Simulation summary

| compound | case | method | remark | result |
|---|---|---|---|---|
| InGaZnO4 (amorphous, quench rate = 3 K/ps) | O atom (bonded to 1 In and 2 Ga; 3.89 Å from the defect) at an O vacancy (charge 0; the missing O was bonded to 1 In, 1 Ga and 1 Zn; nearest metals In at 1.7 Å, Zn at 2.0 Å, Ga at 2.1 Å, Zn at 2.8 Å and Ga at 3.1 Å) | DFT-r2SCAN | such values missed their lab check; a learned potential made the glass; it may ionize in a larger cell | oxygen-17 quadrupolar coupling C_Q 3.69 MHz; electric field gradient asymmetry parameter 0.36 |
| (001) twinning boundary in the β polymorph of Ga2O3 | - | DFT-HSE06 | not checked against measurements | excess energy of the grain boundary per unit area 0.627 J m-2 |
| clean Si(100)-p(2×2) surface with asymmetric dimers | C atom (in C4H10N; bonded to 3 H and C; one of 2 alike) of reacted SiH3(NEt2) (split into SiH3 (on Si) and C4H10N (on Si)), coverage 0.85 per nm² | r2SCAN+rVV10 | other products may be lower | r(C-H) 1.09 angstrom; length of the C–C bond 1.52 angstrom; vertical position with respect to the top non-H surface atom prior to adsorption 2.7 angstrom |
| gas-phase transition state leading from CH3CH2SH and cyclic CH2SiH2CH2SiH2 to CH3CH2SSiH2CH2SiH2CH3 | singlet path; second reactant: a molecular model of a carbosilane ring of two Si; surface modeled: a low-k organosilicate | ωB97X-D3(BJ) | - | absolute frequency of the imaginary mode 965 cm^-1; r_H–Si (extra reactant–reactant bond) 1.82 angstrom; H-Si MBO (additional reactant–reactant bond) 0.19; Hirshfeld partial charge summed over the first reactant's atoms -0.12 e |
| gas-phase reaction AlMe2(NEt2) → AlHMe2 + EtN=CHMe | - | transition-state theory on ωB97M(2)//PBE0-D3(BJ) | not checked against measurements; the saddle lies below the separated products | log10 of the high-pressure-limit rate constant in s⁻¹ at 200 °C -3.4; log10 of the high-pressure-limit rate constant in s⁻¹ at 300 °C -0.5; log10 of the high-pressure-limit rate constant in s⁻¹ at 400 °C 1.6 |
| aluminum nitride | P_{N} defect | DD-RSH-CAM | - | zero-phonon transition energy for electron capture by the q = +1 defect 4.91 eV; lattice relaxation energy for electron capture by the +1 charge state 0.79 eV; mean phonon energy ħω for electron capture at q = +1 73 meV; lower bound on the Huang–Rhys factor S for electron capture in charge state +1 10.9; classical barrier height E_b for radiationless electron capture at defect charge +1 5.36 eV; luminescence band maximum for radiative capture of an electron by the defect with charge +1 4.12 eV |
| bare W(110) | reaction HfCl4 → HfCl3* + Cl* at a full inhibitor layer of butyl(dimethylamino)dimethylsilane (bound by SiMe2(nBu)(NMe2) → SiC8H20N* + ½ H2; 2.0 per nm²), 1.48 nm² cell | r2SCAN+rVV10 | not checked against measurements; the inhibitors move aside, over an unknown barrier | ΔE, separated reactants → adsorbed products -1.77 eV |
| reaction Ti(N(CH3)2)2(Cp)* → Ti(N(CH3)2)(Cp)* + N(CH3)2* on Al-terminated γ-TiAl(110) | - | RPBE//rev-vdW-DF2 | may include the slab's own magnetism; the program warned about an electronic state | activation energy from the adsorbed reactant 0.39 eV |
| amorphous In-Ga-Zn oxide (In:Ga:Zn = 1:1:4) | O atom (bonded to 2 In and 1 Zn at 1.95 to 2.10 Å), defect-free, quenched sample 2 | r2SCAN with semicore states | such values missed their lab check; a learned potential made the glass | oxygen-17 quadrupolar coupling C_Q 4.01 MHz |
| second transition state in the aqueous cleavage of the Si-C bond of Si(OH)3-CH2SiH3 (a cluster model of SiC or SiCO) by NH2O⁻ | 3 further explicit waters, etchant at 1 mol/L, associative path; at this point: Si-C breaks and H transfer | B3LYP-D4/C-PCM | - | Si-C bond distance (bond to the leaving group) 2.768 angstrom; imaginary-mode frequency ν_i (magnitude) 258 cm^-1 |
| β-silicon nitride | Sn_{Si} defect, net spin 0 μB at charge 0 and 1 μB at charge -1 | DFT-r2SCAN | one charge is never the lowest (negative U); the carrier changes its orbital on the way; from an extrapolated curve; such barriers missed their lab check, and real ones can be far lower | E_b,n (classical, CC diagram, q = 0 before capture) 0.16 eV; ΔE_b for e⁻ capture (Marcus), initial charge state 0 0.17 eV; Marcus barrier height for hole trapping at the defect with charge -1 1.33 eV |
| anatase-type TiO2 containing 1 oxygen vacancy and 2 Ti-site Er for every 8 formula units | lowest arrangement found, stress-free, space group P1, the ideal anatase cell's axes a ≤ b, single domain at 0 K and fixed strain | DFT-PBEsol | the same calculation in r2SCAN+rVV10 missed its lab check; the anatase cell is probably only metastable; the anatase cell is partly reconstructed | minimum eigenvalue of the total (electronic + ionic) dielectric tensor 16.0; median eigenvalue of the static permittivity tensor ε_s 21.3; largest principal static dielectric constant 27.1 |
| free pair of neutral technetium and platinum atoms | lowest electronic state found, head-on collision, by centre-of-mass energy | scalar-relativistic MP2 | not checked against measurements; lacks spin-orbit coupling, which matters here; less sure, as one determinant describes the pair poorly | distance of closest approach r_0 at E = 100 eV 1.183 angstrom |
| monoclinic zirconium oxide | H_{i}-H_{i} pair, charge 0, C1 symmetry, local vibrational mode: the 3rd highest of 4, a rattling of H2 mixed with its rotation, which is far from harmonic | HSE06 at r2SCAN's lattice | - | harmonic wavenumber ν̃ 1088 cm^-1 |
| SiH3CH2CHCH2(ads) → CH2CHCH2(ads) + SiH3(ads) on CoSi2(111) with Si termination | - | harmonic transition-state theory on optB88-vdW//rev-vdW-DF2 | the same calculation in rev-vdW-DF2 missed its lab check on barriers | log10 k_fwd (s⁻¹) at 200 °C 0.0; log10 k_fwd (s⁻¹) at 300 °C 2.2; log10 k_fwd (s⁻¹) at 400 °C 3.7; log10 k_b (s⁻¹ per site, unit coverages) at 300 °C -3.6; common logarithm of the reaction probability per molecule striking the surface from the gas at 300 °C -11.0 |
| amorphous ternary oxide containing indium and zinc in a mole ratio of 1 to 5 | O atom (bonded to 1 In and 3 Zn; to 1 In and 2 Zn without the defect; 3.61 Å from the defect) at interstitial H (charge -1; as a hydroxyl; nearest metals Zn at 2.4 Å, Zn at 2.5 Å, In at 2.6 Å, Zn at 2.7 Å and In at 2.9 Å) | HSE06 on r2SCAN geometries | such values missed their lab check; a learned potential made the glass; it may ionize in a larger cell; metals trap two of the electrons, and in HSE06 such forms are almost never as stable as charge +1 | oxygen-17 quadrupolar coupling C_Q 4.23 MHz |
| nitrided SiO2 film on the Si(001) substrate | added F atom (bonded to 1 Si at 1.62 Å; 1.0 Å into the Si from the interface) at a regular Si-Si bond with added F (charge -1; 1.2 Å into the Si from the interface) in a stack | r2SCAN ΔSCF on HSE06 geometries | atoms' shifts narrowly missed their lab check; one small model of the interface; atoms move off their sites | F 1s binding energy relative to the Si valence band maximum, calibrated to one experimental peak 684.90 eV |
| CH3* decomposition to CH2* + H* over Mo/N-terminated β-Mo2N(001) | - | harmonic transition-state theory on RPBE//rev-vdW-DF2 | - | log10 k_fwd (s⁻¹) at 200 °C 6.2; log10 k_fwd (s⁻¹) at 300 °C 7.4; log10 k_fwd (s⁻¹) at 400 °C 8.3; log10 k_b (s⁻¹ per site, unit coverages) at 300 °C 5.8 |
| gaseous GaF | name: gallium monofluoride | binary-encounter-Bethe (BEB) theory on Hartree-Fock orbitals with an ωB97M-V threshold | not checked against measurements | total electron-impact ionization cross section Q_ion(100 eV) 3.87 Å²; total electron-impact ionization cross section Q_ion(200 eV) 3.44 Å²; total electron-impact ionization cross section Q_ion(500 eV) 2.33 Å²; total electron-impact ionization cross section Q_ion(1000 eV) 1.53 Å² |
| clean monoclinic HfO2(-111) substrate after CHF3 adsorption | coverage 0.76 per nm², intact | r2SCAN+rVV10 | - | shortest F-Hf bond length between adsorbate and surface 2.49 angstrom; largest change in C-F bond length on adsorption 0.040 angstrom; largest change in C-H bond length on adsorption 0.005 angstrom |
| a-Al2O3 (7.2 OH/nm²) | reaction [C6H5O]* + MoO2Cl2 → Cl* + [C6H5O]MoO2Cl at a full inhibitor layer of phenol (bound by phenol + OH* → C6H5O* + H2O; 3.6 per nm²), less one molecule per cell,, 1.11 nm² cell | HSE06-D3(BJ)//r2SCAN+rVV10 | not checked against measurements; one patch of a glass that a learned potential made; the slab has a lower form | ΔE, separated reactants → adsorbed products -0.82 eV; overall reaction energy, separated reactants to separated products 0.57 eV |
| gas-phase dissociation TiCl3(NEt2)⁻ → TiCl2(NEt2) + Cl⁻ | - | ωB97M-V//ωB97X-D3(BJ) | not checked against measurements | ΔE_diss(0 K) 2.71 eV |
| amorphous SiO2 with 4.1 OH per nm² | reaction O-[C3H9Si]* + MoF6 → O-MoF5* + [C3H9Si]F at a full inhibitor layer of (dimethylamino)trimethylsilane (bound by SiMe3(NMe2) + H* → SiC3H9* + C2H7N; 2.8 per nm²), 1.45 nm² cell, gas at 10 Pa | transition-state theory on rev-vdW-DF2//r2SCAN+rVV10 | not checked against measurements; one patch of a glass that a learned potential made; the slab has a lower form; with estimated vibrations | Arrhenius activation energy of the surface reaction starting from the adsorbed state at 400 °C 1.94 eV; log10 of the forward rate constant from the adsorbed state (s⁻¹) at 400 °C -2.2; log10(k_rev/s⁻¹) at 400 °C -1.1; log10 of the reaction probability at 400 °C -16.5 |
| amorphous ternary oxide containing gallium and zinc in a mole ratio of 1 to 2 | Ga atom (neighbours O at 1.85, 1.86 and 1.93 Å; H at 1.54 Å; nearest metal Zn at 3.15 Å; 1.54 Å from the defect) at an O vacancy holding one H (charge +1; as H on metal; the missing O was bonded to 2 Ga and 2 Zn; nearest metals Ga at 1.7 Å, Zn at 2.5 Å, Zn at 2.7 Å, Zn at 3.4 Å and Ga at 3.6 Å) | DFT-r2SCAN | not checked against measurements; a learned potential made the glass; includes a lasting rearrangement of the glass; without the cell's charged background, about 0.2 eV higher per unit of positive charge; with the core hole its sign may differ | initial-state Ga 1s binding energy relative to the average for gallium in the defect-free film 0.21 eV; defect-induced initial-state shift in the Ga 1s binding energy of the same atom -0.37 eV |
| free pair of neutral lanthanum and thallium atoms | lowest electronic state found, relative to the separate atoms | scalar-relativistic Hartree-Fock | not checked against measurements | V(r = 0.9 Å) 601.2 eV; V(r = 1 Å) 381.6 eV; V(r = 1.1 Å) 246.9 eV |
| TiN(111) covered by a complete O layer continuing the N sublattice, with H on one third of the O atoms | reaction O-H* + HfI4 → O-HfI3* + HI, 0.93 nm² cell | rev-vdW-DF2//r2SCAN+rVV10 | r2SCAN+rVV10 missed its lab check on barriers | activation barrier relative to the adsorbed state 0.63 eV; transition-state energy relative to the separated reactants -0.61 eV |
| gaseous ReF⁻ | sextet, anion of: rhenium monofluoride | ωB97X-D3(BJ) | - | d(Re–F) 2.042 angstrom |
| splitting of the silicon model compound SiF3-SiH3 at the Si-Si bond by HF in water | 3 further explicit waters, etchant at 1 mol/L, an alternative to the lowest path found, associative path | ωB97M-V/C-PCM//B3LYP-D4 | this method missed its lab check | activation free energy at 25 °C (largest rise from the reactants or any earlier minimum) 125.9 kJ mol⁻¹ |
| Ru(0001) whose terrace holds 4.0 F atoms per nm² | etch step *RuO2 + *F → RuO2F(g) (the Ru is an adatom, and takes F from the terrace), 1.01 nm² cell | r2SCAN+rVV10 | not checked against measurements; a lower path may exist; the open-shell product is less sure; the products lie above the transition state; the saddle covers only part of the step | effective barrier including desorption, defined as the largest rise from any state to a later state 4.73 eV |
| amorphous Al2O3/amorphous In3GaZn2O8 heterostructure | model's 18 Zn atoms bonded to four O in the amorphous In3GaZn2O8 in a stack | PBEsol on HSE06 geometries | atoms' shifts narrowly missed their lab check; one small model of the interface | mean initial-state Zn 2p core-level shift (CLS), referenced to the average BE inside the a-In3GaZn2O8 0.03 eV; lower end of the range of initial-state Zn 2p binding energy shifts from the average line inside the amorphous In3GaZn2O8 -0.39 eV; maximum Zn 2p binding-energy shift in the initial-state approximation, referenced to the mean in the amorphous In3GaZn2O8 interior 0.36 eV |
| gaseous C5Me5⁺ | cation of: pentamethylcyclopentadienyl radical | ωB97M-V//ωB97X-D3(BJ) | - | ground-state spin multiplicity (2S + 1) 3 |
| the gas-phase reaction NbO(OtBu)3 → NbO(OtBu)2 + OtBu | - | a collision-limit estimate on ωB97M-V//PBE0-D3(BJ) | not checked against measurements | upper-limit estimate of log10(k_∞ / s⁻¹) at T = 200 °C -29.8; upper-limit estimate of log10(k_∞ / s⁻¹) at T = 300 °C -20.9; upper-limit estimate of log10(k_∞ / s⁻¹) at T = 400 °C -14.6 |